alpha-germanium monoselenide (Pnma), freestanding sheet, 3 layers
functional: rev-vdW-DF2
average nearest-neighbour interatomic distance: 2.564 angstrom
vertical distance between the top and bottom atoms: 13.68 angstrom
average spacing between adjacent layers: 5.547 angstrom